DFT results

Task: estimate the HSE06 hybrid DFT result for SrMg₂H₆ in P4/mmm (at 4 GPa).
Answer: computed E_g (direct) 3.730 eV

Task: estimate the optB88-vdW result for TiIr₂Cu in P4/mmm.
Answer: average DOS within approximately ±0.2 eV of the Fermi level 0.858 states/eV per atom and Fermi-surface average of v_F 2.929 10⁵ m/s

Task: estimate the MS1 result for TiAu₂ in I4/mmm.
Answer: magnetic moment 0.16 μB/atom

Q: What does MACE-MPA-0 (machine-learned potential) give for Ba2Ag2S3O in Fmmm?
A: The incompressibility is 54 GPa.